PbHfO₃ (Pbam) by LAK => compression modulus 134 GPa; vs measured: bulk modulus 142 GPa (orthorhombic perovskite)
Na (Im-3m) by BLYP => compression modulus 7 GPa; vs measured: bulk modulus 6.8 GPa (300 K)
PbBi2S4 (Pnma) by optB88-vdW => compression modulus 47 GPa; vs measured: bulk modulus 51 GPa (galenobismutite, single crystal, third-order Birch-Murnaghan fit to 20.9 GPa, X-ray diffraction under pressure)
cattierite (CoS₂) by OFR2 => compression modulus 126 GPa; vs measured: bulk modulus 118.3 GPa (cattierite, single crystal, isothermal, linear P-V fit to 3.6 GPa, static compression)